Computed values

crystal & case & method & remark & result \\
\hline
gaseous SnF3(thf) & name: trifluoro(tetrahydrofuran)tin & ωB97M-V//ωB97X-D3(BJ) & not checked against measurements & AEA to a weakly bound anionic complex of fragments 3.77 eV \\
gaseous CoMe(CO)2 & name: dicarbonyl(methyl)cobalt & ωB97M-V//ωB97X-D3(BJ) & not checked against measurements; unsure, as CCSD(T) disagrees; spin-contaminated & electron affinity E(optimized neutral) − E(optimized anion) 1.09 eV \\
gaseous HfEt(NMe2)3 & name: tris(dimethylamido)(ethyl)hafnium & ωB97M-V//ωB97X-D3(BJ) & not checked against measurements; the ion is at best metastable & electron affinity E(optimized neutral) − E(optimized anion) -0.71 eV; anion VDE 0.29 eV \\
gaseous MoCl2(NCMe) & name: (acetonitrile)dichloromolybdenum & ωB97M-V//ωB97X-D3(BJ) & not checked against measurements; a ground state's spin is unsure & electron affinity E(optimized neutral) − E(optimized anion) 1.80 eV; anion VDE 2.45 eV \\
gaseous LaCp2 & name: bis(cyclopentadienyl)lanthanum & B2GP-PLYP-D3(BJ)//ωB97X-D3(BJ) & not checked against measurements; a ground state's spin is unsure & electron affinity E(optimized neutral) − E(optimized anion) 0.44 eV \\
gaseous Fe(OAc)2 & name: bis(acetato)iron & B2GP-PLYP-D3(BJ)//ωB97X-D3(BJ) & not checked against measurements; spin-contaminated & adiabatic electron affinity including structural rearrangement of the anion 0.70 eV; vertical electron detachment energy of the rearranged anion 1.88 eV \\
gaseous Ge(dmamp)2 & name: bis(1-dimethylamino-2-methyl-2-propoxo)germanium & r2SCAN-D4//ωB97X-D3(BJ) & not checked against measurements; the ion is at best metastable & adiabatic electron affinity including structural rearrangement of the anion -0.44 eV; vertical electron detachment energy of the rearranged anion 0.84 eV \\
gaseous ZnCl(dmp) & name: chloro(3-dimethylaminopropyl)zinc & ωB97M-V//ωB97X-D3(BJ) & not checked against measurements; the ion is at best metastable; a dipole-bound anion wouldn't show in this basis & electron affinity E(optimized neutral) − E(optimized anion) -0.24 eV \\
gaseous CH3P(O)OH & - & ωB97M-V//ωB97X-D3(BJ) & not checked against measurements & electron affinity E(optimized neutral) − E(optimized anion) 1.86 eV \\
gaseous InMe(AsH3) & name: (arsine)(methyl)indium & CCSD(T)//ωB97X-D3(BJ) & not checked against measurements; more diffuse functions might bind the anion more & electron affinity E(optimized neutral) − E(optimized anion) 0.13 eV; anion VDE 0.24 eV \\
gaseous AlMe2(OH) & name: hydroxodimethylaluminium & PBE0-D3(BJ)//ωB97X-D3(BJ) & not checked against measurements; the ion is at best metastable & electron affinity E(optimized neutral) − E(optimized anion) -0.04 eV; anion VDE 0.67 eV \\
gaseous NiI(NH2) & name: amidoiodonickel & r2SCAN-D4//ωB97X-D3(BJ) & not checked against measurements & electron affinity E(optimized neutral) − E(optimized anion) 1.99 eV \\
gaseous SeH & name: selenium monohydride & ωB97M-V//ωB97X-D3(BJ) & - & electron affinity E(optimized neutral) − E(optimized anion) 2.07 eV \\
gaseous SiH2Cl & name: chlorosilyl radical & r2SCAN-D4//ωB97X-D3(BJ) & this method's mean absolute error is over its lab check's limit & electron affinity E(optimized neutral) − E(optimized anion) 1.69 eV \\
gaseous OCH2CF3 & name: 2,2,2-trifluoroethoxyl radical & r2SCAN-D4//ωB97X-D3(BJ) & this method's mean absolute error is over its lab check's limit & electron affinity E(optimized neutral) − E(optimized anion) 2.36 eV \\
gaseous BH3(OH2) & name: aquatrihydridoboron & CCSD(T)//ωB97X-D3(BJ) & not checked against measurements; the ion is at best metastable; a dipole-bound anion wouldn't show in this basis & AEA to a weakly bound anionic complex of fragments 0.01 eV \\